When a neutral Vac_W center (next to 8 Pt and 4 W) in orthorhombic WPt in Amm2 (36-atom cell) is calculated with DFT (r2SCAN), the density of states within about 0.4 eV of the Fermi level is 0.646 states/eV per atom. We ran DFT (PBEsol) on a N_O center (next to 2 Cd, 1 Mg and 1 Zn) in monoclinic MgCdZn2O4 in Pm (6.25% N) and found that its calculated widest gap near the Fermi level is 0.264 eV and its calculated gap between filled and empty levels is 0.264 eV. We ran r2SCAN+D3(BJ)-ATM on a neutral H_i center in monoclinic ordered Sc0.875Ga0.125N in C2/m (32-atom cell) and found that its calculated widest gap near the Fermi level is 0.620 eV and its calculated gap between filled and empty levels is 0.000 eV. We ran HSE03 on monoclinic Ba4Au2AsP in P2/m and found that its calculated widest gap near the Fermi level is 1.054 eV and its calculated gap between filled and empty levels is 1.054 eV. We ran LC-ωPBE on tetragonal Rb3PtH5 in P4/mbm and found that its calculated widest gap near the Fermi level is 8.758 eV and its calculated gap between filled and empty levels is 8.758 eV. We ran DFT (PBEsol) on an As_S center in rhombohedral Zn4SSe2Te in R3m (1 in 4) (remark: doubtful) and found that its net spin moment of the cell is 0.351 μB and its largest spin moment on one atom is 0.030 μB. When triclinic CaAsP2 in P-1 is calculated with DFT (r2SCAN) (remark: doubtful: the gap is so narrow that the bands may be crossed or inverted), the calculated band gap is 0.03 eV. When the (001) surface of BiGaO3 in Pcca (5.0 Å film) is calculated with hybrid DFT (HSE06), the electron affinity is 2.30 eV. When a (110)-oriented Heusler MnRh2Al surface (4.2 Å film) is calculated with r2SCAN+rVV10, the work function is 4.74 eV. When monoclinic YAsO in Cm is calculated with DFT (PBEsol), the lattice constant a is 5.516 Å, the lattice constant b is 14.09 Å and the lattice constant c is 3.909 Å. We ran HISS on a (110)-oriented cubic KVCl6 surface in F-43m (6.8 Å film) and found that its ionization potential is 8.60 eV. When a (010)-oriented monoclinic SnSi6C surface in Cm (7.3 Å film) is calculated with DFT (PBEsol), the surface energy is 1.05 J/m2. When a Cd_Zn center in rhombohedral ScHf2Rh4Zn in R-3m (1 in 4) is calculated with optPBE-vdW, the substitution energy is 0.54 eV. We ran DFT (r2SCAN) on a (010) thin film of Ca2MnO4 (about 14 Å thick (on the ordered crystal's own axes), with Pb for the outermost Ca) and found that its magnetic moment is 0.43 μB/atom. We ran hybrid DFT (HSE06) on Re substituting for Nb in 1T-NbSe2 in P-3m1 (1 in 9) (remark: doubtful: it includes the strain energy of another functional's geometry) and found that its substitution energy is 1.27 eV. When a (001)-oriented r-TiAl2 surface (12.1 Å film) is calculated with DFT (r2SCAN), the surface energy is 1.73 J/m2. When cubic BaIrGe in P213 is calculated with r2SCAN+SOC, the density of states within about 0.4 eV of the Fermi level is 0.599 states/eV per atom. When a (10-10)-oriented rhombohedral YZrP2 surface in R-3m (8.8 Å film) is calculated with DFT (r2SCAN), the calculated band gap is 0.00 eV. We ran DFT (r2SCAN) on an In_Ag center (site 1 of 3) in monoclinic SrMg2Ag9 in C2/m (1 in 27) and found that its lattice constant a is 9.722 Å, its lattice constant b is 5.601 Å, its lattice constant c is 9.592 Å, its mean distance from the doped site to its 6 nearest neighbours is 2.747 Å and its change in volume per atom is 0.648 %. When a Ca_Y center in tetragonal YZrCo2 in P4/mmm (1 in 8) is calculated with hybrid DFT (HSE06), the density of states within about 0.4 eV of the Fermi level is 0.478 states/eV per atom, the spin polarisation near the Fermi level is 12.54 %, the net spin moment of the cell is 10.6 μB and the largest spin moment on one atom is 1.650 μB. We ran DFT (PBEsol) on the (100) surface of Nb6VPd in I4/mmm (6.9 Å film) and found that its surface energy is 2.38 J/m2. We ran DFT (PBEsol) on a neutral Vac_Ga center (site 4 of 6) in monoclinic In2Ga6AsSb7 in Cm (48-atom cell, from the pure elements) (remark: doubtful) and found that its formation energy is 1.32 eV. We ran r2SCAN+D3(BJ) on orthorhombic Hf3TaN4 in Pmm2 and found that its density of states within about 0.4 eV of the Fermi level is 0.307 states/eV per atom. When an In_Pd center (next to 8 Ag and 4 Pd) in monoclinic Pd4Ag5 in C2/m (1 in 16) is calculated with hybrid DFT (HSE06) (remark: doubtful: it includes the strain energy of another functional's geometry), the substitution energy is -1.09 eV.